Calculated properties

crystal  space group  case  experiment  functional  remark  result
ScOsGe  #189  (101̄0)-oriented surface, film thickness 12.0 Å  -  mBEEF  -  density of states within about 0.2 eV of the Fermi energy 0.468 states/eV per atom
BaMnFeP₂  #119  S_P, 1 of 10 replaced  -  DFT-PBEsol  -  density of states within about 0.4 eV of the Fermi energy 0.878 states/eV per atom; electron spin polarization in an energy window around EF -18.85 %; max. atomic spin moment ms 0.679 μ_B
ordered Hf₀.₇₅Ti₀.₂₅O₂  #215  N_O (3-fold site), 1 of 16 replaced  -  WC  doubtful: it includes the strain energy of another functional's geometry  substitution energy 5.0 eV
ordered Cd₀.₅Zn₀.₅O  #33  (100)-oriented surface, film thickness 8.8 Å  -  DFT-PBEsol  -  ionization energy 5.6 eV
AgIn₈  #139  (110)-oriented surface, film thickness 13.9 Å  -  HSE03  doubtful: it includes the strain energy of another functional's geometry  specific surface energy 0.3 J/m^2
Cs2RuCl6  Fm-3m  (110) surface, 10.7 Å film  -  DFT-r2SCAN  -  average nearest-neighbor distance 2.613 Å; extent of the slab's atomic coordinates along the surface normal 10.52 Å; smallest interatomic separation 2.314 Å
GaAl4BN6  P3  neutral B vacancy, 72-atom cell  -  HISS  -  theoretical largest eigenvalue gap in the neighborhood of the Fermi level 2.806 eV; theoretical E_gap (HOMO-LUMO) 1.838 eV; total spin magnetic moment of the cell 3 μ_B; max. atomic spin moment ms 0.594 μ_B
Hf2FeSi2  C2/m  As substituting for Si (next to 1 Fe, 7 Hf and 1 Si), 1 in 12  -  vdW-DF3-opt1  -  density of states within about 0.4 eV of the Fermi energy 0.568 states/eV per atom
TaNb7AsP7  P2  neutral Nb vacancy (site 3 of 5), 32-atom cell  -  r2SCAN+SOC  -  density of states within about 0.4 eV of the Fermi energy 0.391 states/eV per atom
VRu₃  #194  (101̄0)-oriented surface, film thickness 14.0 Å  -  HISS  -  theoretical bandgap energy 0.0 eV
La₆Co₂Pd  #162  -  -  HSE12s  -  density of states within about 0.2 eV of the Fermi energy 0.810 states/eV per atom
La₃Ag₂Al₄  #12  -  -  vdW-DF-C09  -  density of states within about 0.2 eV of the Fermi energy 0.707 states/eV per atom
TaPt₂  #139  -  -  DFT (LDA)  -  density of states within about 0.2 eV of the Fermi energy 0.413 states/eV per atom; mean magnitude of the group velocity on the Fermi surface 5.151 10⁵ m/s; G_VRH 75.70 GPa; modulus of elasticity (Hill average) 209.0 GPa; C11 335.3 GPa; C12 314.1 GPa
CdO  #223  V_Cd×, simulation box of 24 atoms  -  revTPSS  -  total spin magnetic moment of the cell 2 μ_B; max. atomic spin moment ms 0.262 μ_B
Pt12Al3Ga  P-42m  -  -  BEEF-vdW  doubtful: it includes the strain energy of another functional's geometry  formation energy per atom -0.6 eV/atom
AgC₄N₃  #46  -  -  r2SCAN+D3(BJ)  -  average volume per atom 15 Å^3/atom
RbVO₃  #57  (010)-oriented surface, film thickness 17.0 Å  -  mBEEF  doubtful: it includes the strain energy of another functional's geometry  specific surface energy 0.3 J/m^2
HfNb₃WC₅  #160  vanadium substitutional on hafnium, 1 of 4 replaced  -  DFT-r2SCAN  doubtful: the cells may differ in a second way, such as a distortion that only some of them made, so their differences needn't come from the stated change  substitution energy 1.7 eV
Hf₂ZrS₄Se₂  #8  2D form, layer count 2  -  rVV10  doubtful  conduction-band effective mass 0.44 mₑ
Hf₂AgCu  #99  -  -  DFT-PBEsol  -  density of states within about 0.4 eV of the Fermi energy 0.510 states/eV per atom
Au₂Cu₈Ge  #12  -  -  DFT-r2SCAN  -  smallest interatomic separation 2.518 Å
HfGe₂SiO₈  #71  -  -  DFT-PBEsol  -  theoretical bandgap energy 2.3 eV
Rb₃K₂AgSb₂  #166  -  -  DFT-PBEsol  -  G_VRH 7.31 GPa; modulus of elasticity (Hill average) 19.02 GPa; C11 30.73 GPa; C12 11.73 GPa; C13 4.58 GPa
Ti₂Ir₂Co₂ZnAl  #115  Al_Ti× (site 1 of 2), vs. pure elements, 32 atoms/cell  -  optPBE-vdW  doubtful: it includes the strain energy of another functional's geometry  ΔEf 0.2 eV
AgAlSnSe₄  #74  -  -  DFT-r2SCAN  -  cell parameter a 7.697 Å; lattice parameter b 7.958 Å; c-axis lattice parameter 11.02 Å
WPt₅Zn₄  #123  (110)-oriented surface, film thickness 3.9 Å  -  DFT-PBEsol  -  WF 4.9 eV
cotunnite HfO₂  -  (010)-oriented surface, film thickness 9.9 Å  HfO2 (phase not stated): electron affinity = 2.7 eV  HISS+SOC  -  electron affinity (EA) 3.0 eV
SiO2  C2/m  Ag substituting for Si (site 2 of 3), 1 in 12  -  DFT-PBEsol  -  total spin magnetic moment of the cell 1 μ_B; max. atomic spin moment ms 0.167 μ_B
Ti3AlC  C2/m  Au substituting for Ti, 1 in 21  -  DFT-r2SCAN  -  cell parameter a 5.899 Å; lattice parameter b 5.900 Å; c-axis lattice parameter 4.175 Å; mean dopant–neighbour distance over the 2 closest atoms 2.121 Å; change in cell volume per atom 0.402 %
pyrochlore Ca₂Ta₂O₇  -  Sr_Ca, 1 of 8 replaced  -  DD-RSH-CAM  -  theoretical largest eigenvalue gap in the neighborhood of the Fermi level 4.699 eV; theoretical E_gap (HOMO-LUMO) 4.699 eV
CaF2  Fm-3m  -  -  DFT-r2SCAN  -  hole eff. mass (directional harmonic avg.) 1.984 mₑ
BaAs2P  C2/m  -  -  PET-OMat-S (machine-learned potential)  -  average volume per atom 28 Å^3/atom